| Crystal | Case | Functional | Remark | Energy of the transition state relative to the gas-phase reactant [eV] |
|---|---|---|---|---|
| SiH3N(CH3)2* → SiH2N(CH3)2* + H* on Ni/Si-terminated NiSi(111) with 1.9 Me-amd per nm² | 1.54 nm² cell, Me-amd: N,N'-dimethylacetamidinate | RPBE//rev-vdW-DF2 | the layer rearranges into a higher form than its reference, and a lower one may exist; the search may have missed a lower arrangement of the layer | 0.75 |